First-principles data

Task: estimate the r2SCAN result for Rh3In4 (R-3m).
Answer: states at the Fermi level per eV per atom of its element (Rh 4d) 0.60, states at the Fermi level per eV per atom of its element (In 5s) 0.041 and states at the Fermi level per eV per atom of its element (In 5p) 0.28